DFT results

Crystal; Symmetry; Case; Theory; Remark; Result
Co2 La2 Lu2 Sn5; #8; -; SCAN+rVV10; doubtful: it includes the strain energy of another functional's geometry; heat of formation -0.59 eV per atom
Co2NiCu; I-4m2; -; OFR2; -; "N(E) within ~0.2 eV of E_F 1.002 states/eV per atom; mean carrier speed at the Fermi energy 2.677 10⁵ m/s; spin polarisation near the Fermi level -68.91 %; maximum site-projected spin moment 1.800 μB"
low-pressure Mg3BN3; -; arsenic dopant on a boron site, 1 in 8; DFT-r2SCAN; -; "a 3.552 Å; c-axis lattice parameter 16.13 Å; mean dopant–neighbour distance over the 2 closest atoms 1.748 Å; relative change in volume per atom 1.566 %"
(010) Nb1 O4 Rh1 surface; #13; 17.1 Å film; DFT (LDA); -; VBM depth below vacuum 6.69 eV